Calculated properties

When Y2AgNiO5 (space group P2_1/c) is calculated with r2SCAN+U, the density ρ is 5.57 g/cm3 and the formation energy with respect to competing phases is 69 meV/atom.
When LuOsPd (space group P3) is calculated with r2SCAN meta-GGA, the density ρ is 14.32 g/cm3, the formation energy with respect to competing phases is 213 meV/atom, the cohesive energy is 5.98 eV per atom and the density of states at the Fermi level is 0.57 per eV per atom.
We ran r2SCAN meta-GGA on FeGe (space group Cmcm) and found that its density ρ is 7.12 g/cm3, its formation energy with respect to competing phases is 170 meV/atom, its cohesive energy is 4.15 eV per atom and its density of states at the Fermi level is 0.57 per eV per atom.
When ClF5 (space group Cmc2_1) is calculated with r2SCAN meta-GGA, the density ρ is 2.48 g/cm3, the formation energy with respect to competing phases is -202 meV/atom and the cohesive energy is 1.61 eV per atom.
When Y3MoN5 (space group P4/nmm) is calculated with r2SCAN meta-GGA, the density ρ is 5.21 g/cm3, the formation energy with respect to competing phases is 40 meV/atom and the cohesive energy is 6.11 eV per atom.
We ran r2SCAN meta-GGA on YCoAl4 (space group Pmma) and found that its density ρ is 4.20 g/cm3, its formation energy with respect to competing phases is 5 meV/atom, its cohesive energy is 4.38 eV per atom and its density of states at the Fermi level is 0.29 per eV per atom.
When Co15Ni2Pd (space group P-62m) is calculated with r2SCAN meta-GGA, the density ρ is 9.36 g/cm3, the formation energy with respect to competing phases is 40 meV/atom and the density of states at the Fermi level is 0.77 per eV per atom.
We ran r2SCAN meta-GGA on In4WO5 (space group P2/c) and found that its density ρ is 7.45 g/cm3, its formation energy with respect to competing phases is 46 meV/atom, its cohesive energy is 4.69 eV per atom and its density of states at the Fermi level is 0.13 per eV per atom.
When LaNbF7 (space group C2/m) is calculated with r2SCAN+rVV10, the density ρ is 4.89 g/cm3, the formation energy with respect to competing phases is 44 meV/atom and the cohesive energy is 5.71 eV per atom.
When SrHfPtAu2 (space group P3m1) is calculated with r2SCAN meta-GGA, the density ρ is 12.54 g/cm3, the formation energy with respect to competing phases is 89 meV/atom, the cohesive energy is 5.01 eV per atom and the density of states at the Fermi level is 0.44 per eV per atom.
We ran r2SCAN+U on MgMnScO4 (space group R3m) and found that its density ρ is 3.95 g/cm3 and its formation energy with respect to competing phases is 38 meV/atom.
We ran r2SCAN meta-GGA on Hf2W3Mo2Zn (space group P4/mmm) and found that its density ρ is 14.30 g/cm3, its formation energy with respect to competing phases is 57 meV/atom, its cohesive energy is 6.26 eV per atom and its density of states at the Fermi level is 0.47 per eV per atom.